Computed values

Within r2SCAN, B2 CuZr (species: O2) is found to have a negative of the reaction energy for O2 uptake of 12.26 eV per molecule and a gravimetric O2 uptake in the first step of 1.2 %. Within r2SCAN, Na2B3C3 (space group P-62m) (species: O2) is found to have a negative of the reaction energy for O2 uptake of 9.80 eV per molecule and a gravimetric O2 uptake in the first step of 5.6 %. Within r2SCAN+rVV10, cesium molybdenum arsenide (Cs2Mo3As3) (space group P-6m2) (species: O2) is found to have a negative of the reaction energy for O2 uptake of 7.32 eV per molecule and a gravimetric O2 uptake in the first step of 5.2 %. hP6-tungsten diboride (species: O2) was studied in r2SCAN, where its negative of the reaction energy for O2 uptake equals 7.95 eV per molecule and its gravimetric O2 uptake in the first step equals 11.7 %. Within r2SCAN+rVV10, Se5Ta3Te (space group P3m1) (species: O2) is found to have a negative of the reaction energy for O2 uptake of 7.90 eV per molecule and a gravimetric O2 uptake in the first step of 0.9 %. Within r2SCAN, calcium copper silicide (CaCu2Si2) (space group I4/mmm) (species: O2) is found to have a negative of the reaction energy for O2 uptake of 9.81 eV per molecule and a gravimetric O2 uptake in the first step of 11.1 %. titanium aluminum carbide (Ti2Al7C) (space group R-3m) (species: O2) was studied in r2SCAN, where its negative of the reaction energy for O2 uptake equals 10.94 eV per molecule and its gravimetric O2 uptake in the first step equals 12.3 %. strontium magnesium phosphide (SrMg7P) (space group I4mm) (species: O2) was studied in r2SCAN, where its negative of the reaction energy for O2 uptake equals 11.89 eV per molecule and its gravimetric O2 uptake in the first step equals 9.7 %. Within r2SCAN, CuFHoP (space group P4/nmm) (species: O2) is found to have a negative of the reaction energy for O2 uptake of 9.21 eV per molecule and a gravimetric O2 uptake in the first step of 1.4 %. Within r2SCAN, potassium rhodium phosphide (KRh2P2) (space group I4/mmm) (species: O2) is found to have a negative of the reaction energy for O2 uptake of 7.62 eV per molecule and a gravimetric O2 uptake in the first step of 7.0 %. Within r2SCAN, anti-CdI2-type dititanium oxide (species: O2) is found to have a negative of the reaction energy for O2 uptake of 10.52 eV per molecule and a gravimetric O2 uptake in the first step of 14.3 %. Within rev-vdW-DF2, HfTe3 (hafnium tritelluride) (space group P21/m) (species: O2) is found to have a negative of the reaction energy for O2 uptake of 8.60 eV per molecule and a gravimetric O2 uptake in the first step of 2.3 %.